First-principles data

| formula | space group | method | elastic-constant Debye temperature TD [K] |
|---|---|---|---|
| NiPt₃La₃ | Imm2 | DFT (PBEsol) | 167.1 |